rev-vdW-DF2 gives GeTe₃I₂ (space group #166) a net moment of 0.0 μB/atom.
r²SCAN gives BaCu₂Si₂ (space group #139) a net moment of 0.0 μB/atom.
r²SCAN gives YTc₂Si₂B (space group #123) a net moment of 0.0 μB/atom.
r²SCAN predicts that SrCd2In (space group I4/mcm) has a net moment of 0.0 μB/atom.
r²SCAN predicts that CsGaSI2 (space group P-1) has a net moment of 0.0 μB/atom.
r²SCAN gives CaThTa2O8 (space group C2) a net moment of 0.0 μB/atom.
r2SCAN+rVV10 gives Li₂CaIn (space group #225) a net moment of 0.0 μB/atom.
r²SCAN gives NaAgO (space group #139) a net moment of 0.0 μB/atom.
rev-vdW-DF2 predicts that KAs₄O₆Br (space group #191) has a net moment of 0.0 μB/atom.
r²SCAN gives CaPtN (space group P42/mmc) a net moment of 0.0 μB/atom.
r2SCAN+rVV10 gives Ba₂GeSi (space group #38) a net moment of 0.0 μB/atom.
r2SCAN+rVV10 gives ZnSnPo₂ (space group #156) a net moment of 0.0 μB/atom.